First-principles data

With rev-vdW-DF2, we obtain for the reaction Al(CH3CH(CH2)CH3)2(hfac)* → Al(CH3CH(CH2)CH3)(hfac)* + CH3CH(CH2)CH3* on Al/Cu-terminated θ-CuAl2(101) (hfac: hexafluoroacetylacetonate) (remark: this method missed its lab check; the surface itself rearranges; the barrier may be far too high, as the top wasn't joined to the reactant; no saddle, as the path falls straight to the products; further bonds break past the saddle) an energy of the proposed path's top above the adsorbed reactant of 0.39 eV. With r2SCAN meta-GGA, we obtain for a pair made of a missing Ga atom and interstitial H in zinc-blende gallium(III) antimonide (#216) (charge -2, C3v symmetry, local vibrational mode: the 2nd highest of 2, a bend or wag of H across its bond to Sb, 2-fold degenerate) (remark: less sure, as it changed much with one k-point) a share of the mode's kinetic energy (on the defect's H) of 0.95. Calculations on a Zr atom (bonded to 6 O at 2.05 to 2.26 Å and 1 F at 2.25 Å; bonded to the added F; 3.0 Å into the orthorhombic Hf0.5Zr0.5O2 from the electrode's outer plane that the polarization points away from) at interstitial F (2.1 Å into the orthorhombic Hf0.5Zr0.5O2 from the electrode's outer plane that the polarization points away from) in a stack of TiN(111)–orthorhombic Hf<sub>0.5</sub>Zr<sub>0.5</sub>O<sub>2</sub>–TiN(111) sandwich structure with its oxygen content raised by 5.6 atoms/nm² with r²SCAN ΔSCF (remark: atoms' shifts narrowly missed their lab check; one small model of the interface; the oxide has a head-to-head domain wall; without the defect, a final state screened by an electron from the metal, up to 1 eV under the poorly screened one; a final state screened by an electron from the metal, up to 1 eV under the poorly screened one) yield a core-level Zr 3d binding-energy shift (relative to the same atom without the defect) of -0.06 eV. With r2SCAN meta-GGA, we obtain for Ge on Si's site next to interstitial F in diamond cubic Si (Fd-3m) (net spin 1 μB at charge 0 and 0 μB at charge -1, in a metastable form at charge -1) (remark: one charge is never the lowest (negative U); it has rearranged away from the named sites; the pair isn't bound at some charges; one charge would lose its carrier to a band; such energies were too low in their lab check) a vertical emission energy if radiative (hole capture at charge -1) of 0.77 eV. With HSE06 hybrid DFT, we obtain for a substitutional Sb impurity at the Te site in ordered Mg<sub>0.75</sub>Cd<sub>0.25</sub>Te (#215) (ordered alloy) (remark: not checked against measurements) a lowest stable charge of -1 e. With r²SCAN ΔSCF on r²SCAN+rVV10 geometries, we obtain for a Ti atom (in Cl2Ti; bonded to 2 Cl, and to 3 Ta of the surface) of the adsorbed product of the step TiCl3* → TiCl2* + Cl* (earlier: TiCl4 dissociates at its bond to Cl) on bare (110)-oriented tantalum surface (coverage = 0.81/nm2) (remark: not checked against measurements; may be in another magnetic state; the product may have lower forms; may include a change of magnetic state; less sure for a transition metal in a compound) a core-level Ti 2p3/2 binding-energy shift (relative to Ti bonded to 4 Cl in gaseous TiCl4, after adding the adsorbate-free surface's work function) of -7.15 eV and a final-state (screening) part of the Ti 2p3/2 shift (relative to Ti bonded to 4 Cl in gaseous TiCl4, after adding the adsorbate-free surface's work function) of -4.70 eV. Calculations on the reaction Mn(OH)* + Cl* + H2O(g) → Mn(OH)2* + HCl(g) at a top Mn atom (originally bonded to 5 Cl) on (10-14) surface of MnCl<sub>2</sub> (1.58 nm² surface cell) with r²SCAN+rVV10 (remark: not checked against measurements) yield a reaction energy of the ligand's uptake of 0.49 eV. Calculations on a C atom (bonded to 3 H and N; 5.4 Å above the adsorbate-free surface's top heavy atom; one of 4 alike) of intact adsorbed HfCp(NMe2)3 on OH-terminated anatase TiO<sub>2</sub>(001) (4.7 terminal OH nm⁻²) (coverage = 0.78/nm2) with HSE06 ΔSCF on r²SCAN+rVV10 geometries (remark: its lab check passed, but had no case like this; the real surface's full reconstruction is left out; at best metastable, as a reacted form is lower) yield a core-level C 1s binding energy (from the vacuum level of the adsorbate-free surface, calibrated to one measured line) of 291.28 eV. With HSE06 hybrid DFT, we obtain for a pair made of a substitutional N impurity at the O site and a substitutional Zn impurity at the Sn site in tetragonal rutile tin(IV) oxide (global-minimum configuration found for each charge state) (remark: the supercell may bias an open shell's anisotropy; not checked against measurements) a change in formation energy at a hydrostatic volume change of -1.5% (charge 0) of 63 meV, a change in formation energy at a hydrostatic volume change of +1.5% (charge 0) of -77 meV, a change in formation energy at -2% biaxial strain in the (001) plane (charge 0) of -69 meV, a change in formation energy at +2% biaxial strain in the (001) plane (charge 0) of 0 meV, a change in formation energy at -1% strain under uniaxial stress along [100] in the most favourable orientation (charge 0) of -44 meV and a change in formation energy at +1% strain under uniaxial stress along [100] in the most favourable orientation (charge 0) of -37 meV. With PBEsol ΔSCF on r²SCAN+rVV10 geometries, we obtain for a C atom (in C11H10Co2O5; bonded to O and Co, and to 3 Mo of the surface; one of 4 alike) of the adsorbed product of the step CCTBA → CO* + C11H10Co2O5* (CCTBA dissociates at its Co-C bond) on bare (110)-oriented molybdenum surface (coverage = 0.89/nm2) (remark: its lab check passed, but had no case like this; the product may have lower forms) a core-level C 1s binding energy (from the Fermi level, calibrated to one measured line) of 284.92 eV. Calculations on a substitutional Gd impurity at the Be site in alpha-beryllium monoxide with HSE06 hybrid DFT (remark: this method missed its lab check) yield a lowest stable charge of -3 e. With RPBE//rev-vdW-DF2, we obtain for the reaction SiI2* → SiI* + I* on Si/Ti-terminated Ti5Si3(0001) (remark: the program warned about an electronic state; further bonds break past the saddle) an activation barrier from the adsorbed reactant of 1.06 eV and an energy of the transition state relative to the gas-phase reactant of -1.74 eV. With r²SCAN-D4/SMD//B3LYP-D4 with no outer waters, we obtain for the aqueous equilibrium [Ba(H2O)9]²⁺ + HPO4²⁻ ⇌ [Ba(HPO4)(H2O)7] + 2 H2O (ligand, in any protonation state: phosphate) (remark: the same calculation in ωB97M-V/SMD missed its lab check; the method's mean absolute error on like measurements is 10.1 log units) a log10 of the binding constant at 25 °C of 9.2. Calculations on the reaction Ru(EtCp)2* → Ru(cyclo[C(CH2CH3)CCHCHCH])(EtCp)* + H* on Ru(10-15) precovered with 5.9 NH per nm² (surface cell area 1.69 nm²) with rev-vdW-DF2 (remark: the layer rearranges into a higher form than its reference, and a lower one may exist; the search may have missed a lower arrangement of the layer; the barrier may be too low, as DFT didn't follow the whole path) yield a C-H distance in the transition state (breaking bond) of 1.46 Å, a magnitude of the transition state's imaginary frequency (rigid slab) of 556 cm-1, a net Bader charge on the adsorbate in the transition state of -0.31 e and a zero-point correction to the forward barrier of -0.11 eV. With harmonic transition-state theory on rev-vdW-DF2, we obtain for AlH(CH<sub>3</sub>)<sub>2</sub>* → Al(CH<sub>3</sub>)<sub>2</sub>* + H* over Al-terminated Al<sub>3</sub>Ta(110) in the presence of 8.6 CH<sub>3</sub> per nm² (surface cell area 1.4 nm²) (remark: this method missed its lab check on clean surfaces' barriers; the layer has a lower arrangement that the search missed; the layer rearranges into a higher form than its reference, and a lower one may exist) a log10 of the reaction probability per collision from the gas (300 °C, if the layer doesn't block it) of -15.1. With rev-vdW-DF2//r²SCAN+rVV10, we obtain for the reaction H(g) → H(surface) on initially bare GaAs(110), after adsorbing 17.7 H per nm² (1.35 nm² cell) (remark: r2SCAN+rVV10 missed its lab check on metals; a rebuilt layer, which a real surface needn't reach) a mean reaction energy (from zero up to this coverage) of -2.27 eV. Calculations on α-Ga<sub>2</sub>O<sub>3</sub> (R-3c) doped with Ge on 6.25% of the Ga sites (2.6×10²¹ cm⁻³) (periodically repeated neutral dopants, lattice constants fixed at the undoped r2SCAN values, no SOC) with HSE06 on r²SCAN geometries (remark: not checked against measurements) yield a dopant scattering potential for electrons (rms matrix element times cell volume, between states 0.86 Å⁻¹ apart and 1.91 eV from the band edge) of 78 eV Å³. With LAK on r²SCAN geometries, we obtain for an O atom (bonded to 2 In and 2 Zn; 2.47 Å from the defect) at an O vacancy holding two H (charge 0; as two H on metals; the missing O was bonded to 2 In and 2 Zn; nearest metals Zn at 1.9 Å, In at 2.2 Å, In at 2.5 Å, Zn at 2.7 Å and Zn at 3.6 Å) in amorphous In-Zn oxide (In:Zn = 1:5) (remark: such values missed their lab check; a learned potential made the glass) a quadrupole coupling C_Q of ¹⁷O of 2.52 MHz. Calculations on Hf on Zr's site next to interstitial O in monoclinic ZrO2 (P21/c) (charge +1, spin 1/2, about C1 symmetry, nucleus: Zr with 8 O at 2.07 to 2.58 Å, 2.58 Å from the atom with the most spin) with HSE06 hybrid DFT (remark: this charge is never the stable one; the isotropic part lacks core polarization) yield an axial ⁹¹Zr hyperfine coupling b (A∥ = a + 2b) of 0.10 MHz. Calculations on a Zn atom (in CH3Zn; bonded to C, and to 2 O of the surface) of the adsorbed product of the step O-H* + ZnMe2 → O-ZnMe* + CH4 on hydroxylated wurtzite ZnO(0001) (5.6 bridging OH/nm²) (coverage = 0.92/nm2) with PBEsol ΔSCF on r²SCAN+rVV10 geometries (remark: its lab check passed, but had no case like this; the slab has an unscreened polarization field; the slab's own field lowers the top's lines by roughly 0.2 eV against the substrate's; the product may have lower forms) yield a core-level Zn 2p3/2 binding-energy shift (relative to the substrate's own line) of 0.75 eV. Calculations on Zr_Si near the o-Hf<sub>0.5</sub>Zr<sub>0.5</sub>O<sub>2</sub>(100)/a-SiO<sub>2</sub> interface (distance to interface 1 = 1.5 Å, in a-SiO<sub>2</sub>, O coordination number 4) with TASK (remark: one site in one model; the same calculation in HSE06 missed its lab check) yield an effective correlation energy U (charge -1) of 0.49 eV. Calculations on gaseous CoBr(CO)3 (name: bromotricarbonylcobalt) with CCSD(T)//ωB97X-D3(BJ) (remark: not checked against measurements; spin-contaminated) yield an anion vertical detachment energy of 2.65 eV. With transition-state theory on PBEsol with r²SCAN+rVV10's prefactor, we obtain for a lone Bi adatom at a square-microfaceted A step on Al(111) (remark: the same calculation in r2SCAN+rVV10 missed its lab check on barriers; the prefactor is assumed, and may be tenfold off) a rate per path of descending the step by exchange (25 °C) of 820000 s⁻¹, a rate per path of descending the step by exchange (100 °C) of 1.5e+07 s⁻¹, a rate per path of descending the step by exchange (250 °C) of 3.9e+08 s⁻¹ and a rate per path of descending the step by exchange (400 °C) of 2.4e+09 s⁻¹. Calculations on aqueous [Zr(C3H2O4)(OH)(H2O)4]⁺ (distorted pentagonal bipyramidal, singlet, ligand bound by 2 carboxyl O; ligand, in any protonation state: malonate) with B3LYP-D4/C-PCM with no outer waters yield a O-H bond length of the most positive H of 0.972 Å, a zero-point energy of 431.9 kJ/mol and a coordination number of Zr of 7. Calculations on a free-standing 1.36 nm diameter [010] nanowire of TiSi (Pnma) (36 atoms per repeat, as Ti18Si18) with r2SCAN meta-GGA (remark: not checked against measurements; magnetic here, unlike the bulk, perhaps spuriously) yield an excess energy over the bulk crystal (0 K) of 0.629 eV/atom and an excess energy per nominal surface area (0 K) of 2.33 J/m². With HSE06 on r²SCAN+rVV10 geometries, we obtain for Li+Ta co-substituted GaN in the zinc blende structure (cation site fractions: Li 12.5%, Ta 12.5%) (relaxed lattice parameters and positions (zero stress), one Ga<sub>36</sub>Li<sub>6</sub>Ta<sub>6</sub>N<sub>48</sub> SQS, no configurational averaging) (remark: not checked against measurements) an energy relative to the wurtzite phase of -45.6 meV per formula unit. With HSE06 on r²SCAN geometries, we obtain for an O atom (bonded to 2 In and 2 Zn; 3.61 Å from the defect) at interstitial H (charge -1; as a hydroxyl; nearest metals Zn at 2.2 Å, In at 2.5 Å, Zn at 2.5 Å, Zn at 2.6 Å and Zn at 2.7 Å) in amorphous In-Zn oxide (In:Zn = 1:2) (remark: such values missed their lab check; a learned potential made the glass; it may ionize in a larger cell; metals trap two of the electrons, and in HSE06 such forms are almost never as stable as charge +1; includes a lasting rearrangement of the glass; the sign means little, as η is near 1) a quadrupole coupling C_Q of ¹⁷O of -1.82 MHz. Calculations on a Ru vacancy in a stack of amorphous Al2O3 between Ru(0001) electrodes (located in the electrode at a distance of 4.2 Å from interface #1, CN = 12 (Ru), areal concentration 10.5×10¹³ cm⁻²) with r2SCAN meta-GGA (remark: one site in one model; not checked against measurements) yield a formation energy at the electrode's Fermi level (against hcp Ru) of 2.74 eV. Calculations on a pair made of a substitutional C impurity at the Si site and a substitutional Hf impurity at the Si site in alpha-quartz silicon(IV) oxide (#154) (charge +1, spin 1/2, about C1 symmetry, nucleus: O with 1 Si at 1.68 Å, with the most spin) with r²SCAN on HSE06 geometries yield a quadrupole coupling eQVzz/h of ¹⁷O of -14.8 MHz and a net spin on the atom (in its Voronoi cell) of 0.874 electrons. Calculations on the ligand transfer F* + AlCl3 → Cl* + AlFCl2, which hands Cl to a top La atom (originally bonded to 9 F) on (0001) surface of LaF<sub>3</sub> (1.33 nm² surface cell) with r²SCAN+rVV10 yield a length of the new Cl-La bond in the product of 3.09 Å. Calculations on O_i near the SiO<sub>2</sub>/4H-SiC(1-100) interface (depth 5.5 Å on the 4H-SiC side of interface 2, 1-C/1-Si bonded at q = 0, 4-fold Si bonded at q = -2) with HISS (remark: one site in one model; a metastable level in HSE06; its depth differs with its charge; the same calculation in HSE06 missed its lab check) yield a transition level above valence band of 4H-SiC (-1/-2) of 1.95 eV. Calculations on inward diffusion of O at the Si-terminated CoSi2(111) surface (the most weakly bound atom of an adsorbed layer of 10.1 O atoms/nm² (5 per cell), with the others left on the surface, from its most stable site up to 2.58 Å deep to that 2.58 to 5.16 Å deep) with r²SCAN+rVV10 on rescaled rev-vdW-DF2 geometries (remark: not checked against measurements; the thin clean slab is slightly more stable with its upper planes slid; the layer reconstructs the surface, and other reconstructions may be lower; metastable, as a structure with a displaced host atom lies over 1 eV lower; the saddle leads to a state with a displaced host atom; not the effective barrier, as the route passes a lower minimum that would trap the atom) yield an energy of the saddle point relative to the starting site (without zero-point energy) of 1.04 eV.